Compound; Symmetry; System; Theory; Remark; Result
BaSrTi2O6; #38; [010] axis strained uniaxially by -1.5%; DFT (PBE); -; "energy relative to the unstrained structure 1.397 meV per atom; σ_uniaxial (tensile > 0) -2.273 GPa"
Ti2SiGe; #47; +3% (001) biaxial strain, out-of-plane dimension fixed; DFT (PBE); doubtful; energy relative to the unstrained structure 25.99 meV per atom
RbAu; #221; (001) in-plane biaxial strain of -3%; DFT (PBE); -; "energy relative to the unstrained structure 5.220 meV per atom; average in-plane stress (σxx + σyy)/2 (tensile > 0) -0.741 GPa"
KNbO2S; #99; (001) in-plane biaxial strain of +1.5%; DFT (PBE); -; "energy relative to the unstrained structure 4.636 meV per atom; average in-plane stress (σxx + σyy)/2 (tensile > 0) 2.678 GPa"
Bi3Sb3SeS2Te6; -; sheet, -1.6% biaxial strain in its plane; PET-OMAD-S+D3(BJ) (machine-learned potential); -; "energy relative to the unstrained structure 3.015 meV per atom; mean normal membrane stress (tension positive) -1.035 N/m"
WMoO6; #35; [010] axis strained uniaxially by +1.5%; DFT (PBE); -; "energy relative to the unstrained structure 1.116 meV per atom; σ_uniaxial (tensile > 0) 1.691 GPa"
Ga3AlAs4; #156; [0001] axis strained uniaxially by +3.6%; rev-vdW-DF2; -; "energy relative to the unstrained structure 11.57 meV per atom; σ_uniaxial (tensile > 0) 4.199 GPa"
Sc5Al2N7; R-3m; -2% uniaxial strain along [0001]; DFT (PBE); -; "energy relative to the unstrained structure 5.838 meV per atom; σ_uniaxial (tensile > 0) -8.546 GPa"
GaAlNAs; #156; [0001] axis strained uniaxially by -0.75%; PET-OMat-S (machine-learned potential); -; "energy relative to the unstrained structure 0.467 meV per atom; σ_uniaxial (tensile > 0) -1.177 GPa"
WNiSi; #38; [010], [100] shear strain component = +1.5%; CHGNet 0.3.0 (machine-learned potential); -; "energy relative to the unstrained structure 0.190 meV per atom; stress in shear 0.354 GPa"
LuScO3; #160; [0001] axis strained uniaxially by -1.5%; DFT (PBEsol); -; "energy relative to the unstrained structure 1.605 meV per atom; σ_uniaxial (tensile > 0) -2.508 GPa"
Hf3VAlSi3; #6; [010] axis strained uniaxially by +1.2%; PET-OMat-S (machine-learned potential); -; "energy relative to the unstrained structure 1.333 meV per atom; σ_uniaxial (tensile > 0) 2.095 GPa"
MgZn3O4; #8; (100) in-plane biaxial strain of -1.2%; DFT (r2SCAN); -; "energy relative to the unstrained structure 2.352 meV per atom; average in-plane stress (σxx + σyy)/2 (tensile > 0) -2.689 GPa"
Ru3Ni5Ge2Si2; #156; +1.6% (0001) biaxial strain, out-of-plane dimension fixed; MACE-MPA-0 (machine-learned potential); -; "energy relative to the unstrained structure 10.01 meV per atom; average in-plane stress (σxx + σyy)/2 (tensile > 0) 7.804 GPa"
AlSc4N5; #87; [001] axis strained uniaxially by +0.75%; DFT (PBEsol); -; "energy relative to the unstrained structure 0.601 meV per atom; σ_uniaxial (tensile > 0) 2.563 GPa"
Co3Pd; C2/m; +1.5% biaxial strain in the (001) plane, other dimensions held; MACE-MPA-0 (machine-learned potential); -; "energy relative to the unstrained structure 6.872 meV per atom; average in-plane stress (σxx + σyy)/2 (tensile > 0) 5.762 GPa"
WMoS4; #160; (0001) in-plane biaxial strain of +1.2%; MACE-MPA-0+D3(BJ) (machine-learned potential); -; "energy relative to the unstrained structure 5.256 meV per atom; average in-plane stress (σxx + σyy)/2 (tensile > 0) 3.890 GPa"
Ru; -; [0001], [1-100] shear strain component = +3.38%; MACE-MPA-0 (machine-learned potential); -; "energy relative to the unstrained structure 9.253 meV per atom; stress in shear 6.273 GPa"
Co2NiSi6; #139; [100] axis strained uniaxially by -1%; MACE-MPA-0 (machine-learned potential); -; "energy relative to the unstrained structure 0.781 meV per atom; σ_uniaxial (tensile > 0) -1.892 GPa"
Sn2Ge3SiN8; #12; [100] axis strained uniaxially by -0.8%; DFT (PBEsol); -; "energy relative to the unstrained structure 0.870 meV per atom; σ_uniaxial (tensile > 0) -3.078 GPa"
A-type Y2O3; P-3m1; +1% biaxial strain in the (0001) plane, other dimensions held; PET-OMat-S (machine-learned potential); -; "energy relative to the unstrained structure 3.199 meV per atom; average in-plane stress (σxx + σyy)/2 (tensile > 0) 3.603 GPa"
Co3NiSi4; #146; -4.5% uniaxial deformation along [1-100], cell otherwise fixed; GFN1-xTB (tight binding); -; "energy relative to the unstrained structure 21.19 meV per atom; σ_uniaxial (tensile > 0) -13.93 GPa"
Zn4TeSSe2; #156; (0001) in-plane biaxial strain of +1%; PET-OMAD-S (machine-learned potential); -; "energy relative to the unstrained structure 1.662 meV per atom; average in-plane stress (σxx + σyy)/2 (tensile > 0) 1.142 GPa"
Hf4Co7Ge6; Im-3m; -1.5% biaxial strain in the (001) plane; PET-MAD-S 1.6 (machine-learned potential); -; "energy relative to the unstrained structure 6.683 meV per atom; average in-plane stress (σxx + σyy)/2 (tensile > 0) -5.239 GPa"
SnGeBi4Se8; -; sheet, +2.4% biaxial strain in its plane; PET-OMAD-S (machine-learned potential); -; "energy relative to the unstrained structure 5.537 meV per atom; mean normal membrane stress (tension positive) 1.744 N/m"
ZrTa2C3; #164; (0001) in-plane biaxial strain of +1.2%; PET-OMat-S (machine-learned potential); -; "energy relative to the unstrained structure 5.554 meV per atom; average in-plane stress (σxx + σyy)/2 (tensile > 0) 6.218 GPa"
27R-SiC; -; +1.6% uniaxial deformation along [11-20], cell otherwise fixed; DFT (PBEsol); -; "energy relative to the unstrained structure 3.824 meV per atom; σ_uniaxial (tensile > 0) 7.621 GPa"
rock-salt InN; -; [001] axis strained uniaxially by -1.6%; GFN1-xTB (tight binding); -; "energy relative to the unstrained structure 3.077 meV per atom; σ_uniaxial (tensile > 0) -4.678 GPa"
KNbO3; Pm-3m; +2% biaxial strain in the (001) plane, other dimensions held; MACE-MPA-0 (machine-learned potential); -; "energy relative to the unstrained structure 12.73 meV per atom; average in-plane stress (σxx + σyy)/2 (tensile > 0) 7.269 GPa"
B2NP; #160; (0001) in-plane biaxial strain of +1%; DFT (LDA); -; "energy relative to the unstrained structure 2.765 meV per atom; average in-plane stress (σxx + σyy)/2 (tensile > 0) 5.280 GPa"
GeBi4Te7; #164; [0001] axis strained uniaxially by -1%; GFN1-xTB (tight binding); -; "energy relative to the unstrained structure 0.285 meV per atom; σ_uniaxial (tensile > 0) -0.316 GPa"
PdNb2S3Se3; -; sheet, +2.4% biaxial strain in its plane; PET-OMat-S (machine-learned potential); -; "energy relative to the unstrained structure 10.98 meV per atom; mean normal membrane stress (tension positive) 2.068 N/m"